DFT results

[HSE06 on r2SCAN geometries] amorphous In-Zn oxide (In:Zn = 1:2), O atom (bonded to 1 In and 3 Zn; to 2 In and 2 Zn without the defect; 2.90 Å from the defect) at interstitial H (charge -1; as a hydroxyl; nearest metals Zn at 2.2 Å, Zn at 2.2 Å, Zn at 2.6 Å, In at 2.7 Å and In at 2.9 Å) (remark: such values missed their lab check; a learned potential made the glass; it may ionize in a larger cell; metals trap two of the electrons, and in HSE06 such forms are almost never as stable as charge +1): nuclear quadrupole coupling constant C_Q of ¹⁷O = 1.93 MHz
[DFT (r2SCAN)] amorphous ternary oxide containing indium and gallium in a mole ratio of 3 to 1, O atom (bonded to 3 In and 1 Ga at 1.89 to 2.36 Å), melt-quench model no. 8, without defects (remark: such values missed their lab check; a learned potential made the glass): nuclear quadrupole coupling constant C_Q of ¹⁷O = -2.15 MHz, asymmetry ηQ of the quadrupole coupling tensor = 0.73
[HSE06 on r2SCAN geometries] amorphous In-Zn oxide (In:Zn = 2:1), O atom (bonded to 1 In and 3 Zn; 3.34 Å from the defect) at an O vacancy with one H 3.8 Å away (charge -1; as H on metal; the missing O was bonded to 3 In and 1 Zn; the metals nearest to the vacant site are Zn at 1.8 Å, In at 1.8 Å, In at 2.2 Å, Zn at 2.9 Å and In at 3.2 Å) (remark: such values missed their lab check; a learned potential made the glass; it may ionize in a larger cell; metals trap two of the electrons, and in HSE06 such forms are almost never as stable as charge +1): nuclear quadrupole coupling constant C_Q of ¹⁷O = 1.51 MHz
[DFT (r2SCAN)] amorphous Ga-Zn oxide (Ga:Zn = 2:1), O atom (bonded to 2 Ga and 1 Zn at 1.84 to 2.07 Å) (the higher in coupling of 2 such), defect-free, quenched sample 5 (remark: such values missed their lab check; a learned potential made the glass): nuclear quadrupole coupling constant C_Q of ¹⁷O = 5.45 MHz, asymmetry ηQ of the quadrupole coupling tensor = 0.79
[LAK on r2SCAN geometries] amorphous 2:1:1 indium-gallium-zinc oxide, O atom (bonded to 2 In and 1 Ga; 2.55 Å from the defect) at an O vacancy with one H 2.1 Å away (charge -1; as H on metal; the missing O was bonded to 2 In and 1 Ga; the metals nearest to the vacant site are Ga at 1.5 Å, In at 1.7 Å, In at 2.3 Å, Ga at 3.8 Å and In at 3.9 Å) (remark: such values missed their lab check; a learned potential made the glass; metals trap two of the electrons, and in HSE06 such forms are almost never as stable as charge +1): nuclear quadrupole coupling constant C_Q of ¹⁷O = 5.23 MHz
[HSE06 on r2SCAN geometries] amorphous In-Ga-Zn oxide (In:Ga:Zn = 2:3:1), O atom (bonded to 1 In and 3 Ga; 3.82 Å from the defect) at an O vacancy (charge +2; the missing O was bonded to 1 In and 2 Ga; nearest metals Ga at 2.2 Å, In at 2.2 Å, Ga at 2.8 Å, Zn at 3.0 Å and In at 3.1 Å) (remark: such values missed their lab check; a learned potential made the glass): nuclear quadrupole coupling constant C_Q of ¹⁷O = -2.50 MHz
[DFT (r2SCAN)] amorphous ternary oxide containing gallium and zinc in a mole ratio of 1 to 1, O atom (bonded to 1 Ga and 3 Zn at 1.87 to 2.23 Å), melt-quench model no. 3, without defects (remark: such values missed their lab check; a learned potential made the glass): nuclear quadrupole coupling constant C_Q of ¹⁷O = -2.45 MHz, asymmetry ηQ of the quadrupole coupling tensor = 0.70
[LAK on r2SCAN geometries] amorphous ternary oxide containing gallium and zinc in a mole ratio of 1 to 5, O atom (bonded to 1 Ga and 3 Zn; 3.25 Å from the defect) at an O vacancy holding one H (charge +1; as H on metal; the missing O was bonded to 4 Zn; nearest metals Zn at 1.8 Å, Zn at 1.9 Å, Zn at 2.6 Å, Zn at 2.7 Å and Zn at 3.1 Å) (remark: such values missed their lab check; a learned potential made the glass; the sign means little, as η is near 1): nuclear quadrupole coupling constant C_Q of ¹⁷O = -2.69 MHz
[HSE06 on r2SCAN geometries] amorphous ternary oxide containing indium and gallium in a mole ratio of 2 to 1, O atom (bonded to 1 In and 2 Ga at 1.95 to 2.28 Å), melt-quench model no. 3, without defects (remark: such values missed their lab check; a learned potential made the glass): nuclear quadrupole coupling constant C_Q of ¹⁷O = -4.73 MHz
[LAK on r2SCAN geometries] amorphous 1:4:1 indium-gallium-zinc oxide, O atom (bonded to 1 In and 2 Ga; 2.80 Å from the defect) at interstitial H (charge -1; as H on metal; nearest metals In at 1.8 Å, In at 3.0 Å, Ga at 3.1 Å, Ga at 3.2 Å and Ga at 3.2 Å) (remark: such values missed their lab check; a learned potential made the glass; usually not the lowest form at this charge; includes a lasting rearrangement of the glass): nuclear quadrupole coupling constant C_Q of ¹⁷O = 5.41 MHz
[HSE06 on r2SCAN geometries] amorphous 10:1:1 indium-gallium-zinc oxide, O atom (bonded to 4 In; 2.85 Å from the defect) at an O vacancy holding one H (charge +1; as H on metal; the missing O was bonded to 2 In and 1 Ga; nearest metals In at 1.8 Å, In at 2.2 Å, Ga at 2.8 Å, In at 3.2 Å and In at 3.6 Å) (remark: such values missed their lab check; a learned potential made the glass): nuclear quadrupole coupling constant C_Q of ¹⁷O = -2.32 MHz
[DFT (r2SCAN)] amorphous In-Ga-Zn oxide (In:Ga:Zn = 3:1:1), O atom (bonded to 2 In and 1 Zn; 3.47 Å from the defect) at an O vacancy with one H 3.6 Å away (charge -1; as H on metal; the missing O was bonded to 2 In and 1 Zn; the metals nearest to the vacant site are In at 1.6 Å, In at 2.1 Å, In at 2.2 Å, Zn at 2.6 Å and Zn at 3.1 Å) (remark: such values missed their lab check; a learned potential made the glass; it may ionize in a larger cell; metals trap two of the electrons, and in HSE06 such forms are almost never as stable as charge +1; the sign means little, as η is near 1): nuclear quadrupole coupling constant C_Q of ¹⁷O = 3.58 MHz, asymmetry ηQ of the quadrupole coupling tensor = 0.92